(101) Hf4NiAl surface [No. 124], 6.1-Å-thick slab by r2SCAN -> workfunction 3.82 eV
Ce3Rh2 [R-3], (0001) surface, 10.6 Å film by PBEsol -> workfunction 3.37 eV